Calculated properties

[r²SCAN] TcMgO₃ (space group R3c): theoretical density = 5.35 g/cm^3, energy relative to the most stable decomposition products = 11 meV/atom, cohesive energy per atom = 5.48 eV/atom
[r²SCAN+U] FeCs₃I₃Br₂F (space group Pc): theoretical density = 4.16 g/cm^3
[r²SCAN] BeZn₂O₃ (space group C2/c): theoretical density = 4.94 g/cm^3, energy relative to the most stable decomposition products = 103 meV/atom, cohesive energy per atom = 4.52 eV/atom
[r²SCAN+rVV10] Sb₂B₃N₃Te₃ (space group P321): theoretical density = 5.02 g/cm^3, energy relative to the most stable decomposition products = 14 meV/atom, cohesive energy per atom = 5.03 eV/atom
[r²SCAN] SnZnCuCrVMg (space group C2/m): theoretical density = 6.47 g/cm^3, energy relative to the most stable decomposition products = 68 meV/atom, cohesive energy per atom = 3.17 eV/atom, density of states at the Fermi energy = 0.23 per eV per atom
[r²SCAN] HfIrSi (space group Pnma): theoretical density = 14.11 g/cm^3, energy relative to the most stable decomposition products = -116 meV/atom, cohesive energy per atom = 7.24 eV/atom, density of states at the Fermi energy = 0.58 per eV per atom
[r²SCAN] Ag4RuO5 (space group P-1): theoretical density = 6.97 g/cm^3, energy relative to the most stable decomposition products = 19 meV/atom, cohesive energy per atom = 3.66 eV/atom
[r²SCAN+rVV10] RhYO₃ (space group Pnma): theoretical density = 7.05 g/cm^3, energy relative to the most stable decomposition products = -54 meV/atom, cohesive energy per atom = 6.24 eV/atom
[r²SCAN+rVV10] MoAl₂Te₄ (space group Cmcm): theoretical density = 4.65 g/cm^3, energy relative to the most stable decomposition products = 76 meV/atom, cohesive energy per atom = 3.73 eV/atom, density of states at the Fermi energy = 0.23 per eV per atom
[r²SCAN] Sr2MoOS3 (space group P1): theoretical density = 4.21 g/cm^3, energy relative to the most stable decomposition products = 124 meV/atom, cohesive energy per atom = 4.96 eV/atom, density of states at the Fermi energy = 0.19 per eV per atom
[r²SCAN+U+rVV10] CoSbF₆ (space group R3): theoretical density = 4.27 g/cm^3, energy relative to the most stable decomposition products = 72 meV/atom
[r²SCAN+U+rVV10] FeSb₃O₆ (space group Pc): theoretical density = 5.82 g/cm^3, energy relative to the most stable decomposition products = 26 meV/atom
[r²SCAN+rVV10] Al₃SbO₆ (space group P3̄): theoretical density = 4.46 g/cm^3, energy relative to the most stable decomposition products = 28 meV/atom, cohesive energy per atom = 5.98 eV/atom
[r²SCAN] RuGaO₄ (space group P2₁2₁2): theoretical density = 6.40 g/cm^3, energy relative to the most stable decomposition products = -4 meV/atom, cohesive energy per atom = 4.89 eV/atom
[r²SCAN+rVV10] RuAu₂Se₃ (space group Pm): theoretical density = 9.68 g/cm^3, energy relative to the most stable decomposition products = 69 meV/atom, cohesive energy per atom = 3.97 eV/atom, density of states at the Fermi energy = 0.13 per eV per atom
[r²SCAN+U] Ti2WO6 (space group P2/m): theoretical density = 6.39 g/cm^3, energy relative to the most stable decomposition products = 15 meV/atom
[r²SCAN+U] NiY₂SrO₅ (space group Immm): theoretical density = 5.62 g/cm^3, energy relative to the most stable decomposition products = 53 meV/atom
[r²SCAN+rVV10] MoNbZrS₅ (space group P1): theoretical density = 4.86 g/cm^3, energy relative to the most stable decomposition products = 12 meV/atom, density of states at the Fermi energy = 0.05 per eV per atom
[r²SCAN] Ga₂BaGeTe₅ (space group C2): theoretical density = 5.26 g/cm^3, energy relative to the most stable decomposition products = 216 meV/atom, cohesive energy per atom = 3.09 eV/atom, density of states at the Fermi energy = 0.02 per eV per atom
[r²SCAN+U] Ca2Cu3Mn3Tc8O24 (space group Pmmm): theoretical density = 6.15 g/cm^3, energy relative to the most stable decomposition products = 33 meV/atom
[r²SCAN] Li₂Si (space group I4/mmm): theoretical density = 1.51 g/cm^3, energy relative to the most stable decomposition products = 132 meV/atom, cohesive energy per atom = 2.75 eV/atom, density of states at the Fermi energy = 0.26 per eV per atom; vs expt.: Li2Si (C2/m): density = 1.364 g/cm³
[r²SCAN] ReCN (space group P3̄m1): theoretical density = 12.50 g/cm^3, energy relative to the most stable decomposition products = 178 meV/atom
[r²SCAN] LiBe2AlO4 (space group P3m1): theoretical density = 3.22 g/cm^3, energy relative to the most stable decomposition products = 41 meV/atom, cohesive energy per atom = 5.95 eV/atom
[r²SCAN] TiCoN₂ (space group P3m1): theoretical density = 5.54 g/cm^3, energy relative to the most stable decomposition products = 122 meV/atom, cohesive energy per atom = 5.62 eV/atom, density of states at the Fermi energy = 0.15 per eV per atom